Task: estimate the PBEsol result for a V_{Mn}^0 center in cubic WMn2Ga [Fm-3m, #225] (32-atom cell).
Answer: density of states within about 0.4 eV of the Fermi energy 0.825 states/eV per atom, spin polarisation near the Fermi level -46.61 %, net μ_spin per cell 7.914 μB and largest on-site spin moment 1.470 μB